DFT results

At the r2SCAN+rVV10 shifted to the HSE06 gap level, monoclinic thallium rhodium oxide TlRhO₂ [P2₁/m] shows a refractive index (589 nm, 25° from c) of 3.39, a n(589 nm) at 24° from the a axis of 3.80 and a refractive index for 589 nm light polarised parallel to the b-axis of 4.24.
At the r2SCAN meta-GGA level, Cs3Tm(PO4)2 [P-3m1] (remark: 4f levels left out) shows an E_above_hull of 0.0 meV per atom and a ρ_calc of 5.17 g/cm³.